crystal & space group & system & method & remark & result & experimental value \\
\hline
trigonal La$_3$GeTe$_2$ & P-3m1 & - & hybrid DFT (HSE06) & - & N(E) within ~0.2 eV of E$_F$ 0.330 states/eV per atom & - \\
BaMgHg2Al2 & P-3m1 & - & BEEF-vdW & - & N(E) within ~0.2 eV of E$_F$ 0.451 states/eV per atom & - \\
Mg3AgGa2Al3 & P-62m & - & rev-vdW-DF2 & - & N(E) within ~0.2 eV of E$_F$ 0.344 states/eV per atom & - \\
SbGa3N3As & P3m1 & - & rSCAN & - & N(E) within ~0.2 eV of E$_F$ 0.220 states/eV per atom & - \\
hexagonal chromium nitride (CrN) & P-6m2 & on the lattice of MoN & DFT (PBEsol) & - & N(E) within ~0.2 eV of E$_F$ 0.884 states/eV per atom; mean Fermi velocity ⟨v$_F$⟩ 2.736 10⁵ m/s; DOS spin polarization near E$_F$ -7.49 %; largest on-site spin moment 0.294 Bohr magnetons & unstrained CrN (phase not stated): ordered moment 2.4 μB (for Cr, 77 K) \\
CrMn2Ga & Fm-3m & +2.4% biaxial strain in the (001) plane, other dimensions held & DFT (LDA) & - & N(E) within ~0.2 eV of E$_F$ 1.116 states/eV per atom; mean Fermi velocity ⟨v$_F$⟩ 2.315 10⁵ m/s; DOS spin polarization near E$_F$ -41.46 %; largest on-site spin moment 3.130 Bohr magnetons & - \\
hcp cadmium & - & - & SOGGA & - & N(E) within ~0.2 eV of E$_F$ 0.223 states/eV per atom; mean Fermi velocity ⟨v$_F$⟩ 13.98 10⁵ m/s; Drude ħω_p (rms average over x, y and z) 8.083 eV; ω$_p$ (basal plane) 7.734 eV; bare c-axis plasma frequency ω$_p$,c 8.739 eV; direction-averaged ρλ 11.86 10⁻¹⁶ Ω m² & - \\
orthorhombic silver copper oxide (AgCuO$_2$) & Pmmm & - & DFT (LDA) & - & N(E) within ~0.2 eV of E$_F$ 0.489 states/eV per atom; mean Fermi velocity ⟨v$_F$⟩ 3.449 10⁵ m/s; Drude ħω_p (rms average over x, y and z) 3.721 eV; direction-averaged ρλ 13.41 10⁻¹⁶ Ω m² & - \\
cubic intermetallic Ti$_2$NbZn & Fm-3m & - & WC+SOC & - & N(E) within ~0.2 eV of E$_F$ 1.046 states/eV per atom; mean Fermi velocity ⟨v$_F$⟩ 2.779 10⁵ m/s & - \\
tetragonal intermetallic WCo$_4$Al$_3$ & I4/mmm & - & DFT (r2SCAN) & - & N(E) within ~0.2 eV of E$_F$ 0.280 states/eV per atom; DOS spin polarization near E$_F$ 82.56 %; largest on-site spin moment 0.913 Bohr magnetons & - \\
trigonal intermetallic Pt$_3$Pd$_2$ & P-3m1 & - & hybrid DFT (HSE06) & - & N(E) within ~0.2 eV of E$_F$ 1.180 states/eV per atom; arithmetic mean of the Voigt and Reuss shear moduli 39.43 GPa; VRH-averaged elastic modulus E 112.0 GPa; elastic constant C$_{11}$ 357.8 GPa; elastic constant C$_{12}$ 215.3 GPa; elastic constant C$_{13}$ 168.9 GPa & - \\
tetragonal intermetallic CoPd$_3$ & P4/mmm & +1% biaxial strain in the (001) plane & hybrid DFT (HSE06) & - & N(E) within ~0.2 eV of E$_F$ 0.347 states/eV per atom; DOS spin polarization near E$_F$ -25.03 %; largest on-site spin moment 2.519 Bohr magnetons; average in-plane stress (tensile positive) 1.454 GPa & unstrained CoPd3 (phase not stated): ordered moment 1.92 μB (for Co, neutron diffraction) \\
Al2Si & P4/nmm & - & LAK & - & N(E) within ~0.2 eV of E$_F$ 0.384 states/eV per atom & - \\
cubic intermetallic ScNi$_2$In & Fm-3m & - & TM & - & N(E) within ~0.2 eV of E$_F$ 0.614 states/eV per atom; mean Fermi velocity ⟨v$_F$⟩ 4.885 10⁵ m/s & - \\
rhombohedral zirconium ditelluride (ZrTe$_2$) & R-3m & +1.2% uniaxial strain along [11-20] & vdW-DF3-opt2 & - & N(E) within ~0.2 eV of E$_F$ 0.307 states/eV per atom; mean Fermi velocity ⟨v$_F$⟩ 5.036 10⁵ m/s; elastic strain energy 0.759 meV atom⁻¹; stress along the uniaxial loading direction (positive for tension) 0.665 GPa & - \\
NiAl7 & Fm-3m & - & DFT (PBEsol) & doubtful: the k-mesh, or the interpolation on it, may be too coarse & N(E) within ~0.2 eV of E$_F$ 0.475 states/eV per atom & - \\